Calculated properties

## W diffusion along the Σ13 (31-40)[0001] symmetric tilt grain boundary in hcp Ru
RPBE results
remark: the same calculation in r2SCAN missed its lab check
ΔE for moving the solute from its most stable bulk Ru site to the segregation site (negative = downhill): -0.30 eV